Compound	Space group	Theory	Result
GdCuSb₂	P4/nmm	DFT (r2SCAN)	volume 23.1 Å³/atom
Zr₅Ru₄Pt	P4/mmm	DFT (r2SCAN)	interband ε2 (0.5 eV) 67; interband ε2 (0.75 eV) 42; interband ε2 (1 eV) 34; interband ε2 (1.25 eV) 28; interband ε2 (1.5 eV) 23; interband ε2 (2 eV) 17
C₆H₅BrN₂O	P2₁/c	r²SCAN+rVV10 shifted to the HSE06 gap	refractive index at 589 nm (at 44° from c) 1.56; refractive index at 589 nm (along b) 1.92; refractive index at 589 nm (at 36° from a) 2.03
YPd₃Al₉	R32	DFT (r2SCAN)	unscreened plasma energy of free electrons 3.51 eV; least unscreened plasma energy over polarisations 3.30 eV; lowest plasmon 15.67 eV; sunlight absorbed by an opaque piece 47 %; daylight through a 10 nm film 20 %; width of hyperbolic range 0.00 eV
InVSbF6	P3	r²SCAN+U+rVV10	electron mass (in the ab plane) 0.78 m_e; electron mass (along c) 0.94 m_e
K₆SBr₂Cl₂	C2/m	hybrid DFT (HSE06)	theoretical band gap 2.84 eV
MgRh2IrB	P4/mmm	DFT (r2SCAN)	mean Bader charge (Mg) 1.64 e; mean Bader charge (Rh) -0.43 e; mean Bader charge (Ir) -0.81 e; mean Bader charge (B) 0.03 e
Zr₃Zn₄Ga₂	C2/m	DFT (r2SCAN)	resistivity times mean free path along worst axis 24.4 ×10⁻¹⁶ Ω m²
HfCoPdZn	F-43m	DFT (r2SCAN)	absorption of a small sphere in water (400 to 700 nm) 18 μm²/μm³; absorption of a small sphere in water (700 to 1350 nm) 5.7 μm²/μm³
PdBi₂	I4/mmm	r²SCAN+rVV10	resistivity times mean free path along worst axis 14.3 ×10⁻¹⁶ Ω m²
La₄GaBiO	Cmcm	r²SCAN+rVV10	mean Bader basin volume (La) 26.4 Å³; mean Bader basin volume (Ga) 38.8 Å³; mean Bader basin volume (Bi) 44.7 Å³; mean Bader basin volume (O) 12.8 Å³
C₁₆H₁₅N₃O	P2₁	r²SCAN+rVV10	energy of formation -0.05 eV/atom
CaGa₂As₂	R3̄m	DFT (r2SCAN)	distance to the next valence band 1.34 eV
ScTiCo₄	F4̄3m	DFT (r2SCAN)	states at the Fermi level 0.88 per eV per atom
Ti₄VH₁₀	I4/m	DFT (r2SCAN)	mean Bader charge (Ti) 1.51 e; mean Bader charge (V) 1.24 e; mean Bader charge (H) -0.73 e
Cs₄TlPu₃O₁₂	C2/m	r²SCAN shifted to the HSE06 gap	refractive index at 589 nm (nearly perpendicular to the ab plane) 2.35; refractive index at 589 nm (along b) 2.36; refractive index at 589 nm (at 8° from a) 2.48
Ca₃Ag₅Ga₆	Immm	DFT (r2SCAN)	mean Bader basin volume (Ca) 14.3 Å³; mean Bader basin volume (Ag) 24.2 Å³; mean Bader basin volume (Ga) 19.4 Å³
Zr3InN	C2/m	DFT (r2SCAN)	mean Bader basin volume (Zr) 17.7 Å³; mean Bader basin volume (In) 28.0 Å³; mean Bader basin volume (N) 12.3 Å³
K₂Tl₂PtO₆	C2/m	DFT (r2SCAN)	hole mass (along b) 1.4 m_e; hole mass (at 4° from a) 3.2 m_e; hole mass (at 4° from the normal to the ab plane) 12 m_e
BaPuS3	Pnma	r²SCAN+rVV10	site moments (Pu) 3.97 μB
Ca₃MgSn₁₂	P4/mmm	DFT (r2SCAN)	states at the Fermi level per eV per atom of its element (Ca 3d) 0.24; states at the Fermi level per eV per atom of its element (Sn 5s) 0.042; states at the Fermi level per eV per atom of its element (Sn 5p) 0.29
LaY₅Rh₆	Immm	DFT (r2SCAN)	unscreened plasma energy of free electrons 4.03 eV; least unscreened plasma energy over polarisations 3.73 eV; lowest plasmon 11.37 eV; plasmonic quality −ε1/ε2 at 633 nm 0.39; sunlight absorbed by an opaque piece 41 %; daylight through a 10 nm film 43 %
Ti₄Pd₂Zn₅	P2/m	DFT (r2SCAN)	elastic constant (C11) 235 GPa; elastic constant (C12) 56.3 GPa; elastic constant (C13) 93.6 GPa; elastic constant (C22) 197 GPa; elastic constant (C23) 65.1 GPa; elastic constant (C33) 227 GPa
RbBaFe₂Cl₈	C2/m	r²SCAN+U+rVV10	net moment 0.75 μB/atom
Pd₃PtAs₂	Cmc2₁	DFT (r2SCAN)	mean Bader basin volume (Pd) 15.9 Å³; mean Bader basin volume (Pt) 18.2 Å³; mean Bader basin volume (As) 14.9 Å³
Zr₂TiPt₉	P4/mmm	DFT (r2SCAN)	unscreened plasma energy of free electrons 1.96 eV; least unscreened plasma energy over polarisations 1.64 eV; lowest plasmon 12.47 eV; sunlight absorbed by an opaque piece 42 %; daylight through a 10 nm film 10 %; width of hyperbolic range 0.00 eV
Ti₅Ge₂As₂	Cmce	DFT (r2SCAN)	bulk modulus 138 GPa
TlScTe₂	R3̄m	r²SCAN+rVV10	electrons per atom (filled shells, Tl 6s) 1.9; band centre from the valence band top (filled shells, Tl 6s) -5.91 eV; electrons per atom (filled shells, Tl 6p) 1.1; electrons per atom (filled shells, Sc 3d) 1.7; band centre from the valence band top (filled shells, Sc 3d) -3.08 eV; electrons per atom (filled shells, Te 5s) 1.7
Sr2Pt4AuSb3	P-4m2	DFT (r2SCAN)	mean interband ε2 from 800 to 2500 nm 20
V2Mn4Al3	P-3m1	DFT (r2SCAN)	states at the Fermi level per eV per atom of its element (V 3d) 0.46; states at the Fermi level per eV per atom of its element (Mn 3d) 0.42; states at the Fermi level per eV per atom of its element (Al 3p) 0.27
Ti₂FeCo	P4/mmm	DFT (r2SCAN)	interband ε2 (0.5 eV) 27; interband ε2 (0.75 eV) 14; interband ε2 (1 eV) 15; interband ε2 (1.25 eV) 19; interband ε2 (1.5 eV) 23; interband ε2 (2 eV) 24
V6FeAl	Amm2	DFT (r2SCAN)	net moment 0.03 μB/atom